DFT results

At the DFT-r2SCAN level, the Be$_{2}$TeSe (100) surface in P$\bar{4}$m2 shows a specific surface energy of 0.5 J/m2.